HSE06 ΔSCF on r2SCAN+rVV10 geometries gives a surface In atom (bonded to 5 O, and to N of the adsorbate; 0.9 Å below the adsorbate-free surface's top heavy atom) beside intact adsorbed aniline on (111)-oriented bixbyite In₂O₃ with a bare surface (coverage 0.56 per nm²) (remark: its calibration, in a metal, may not carry over) a core-level In 3d5/2 binding energy (from the vacuum level of the adsorbate-free surface, calibrated to one measured line) of 449.24 eV.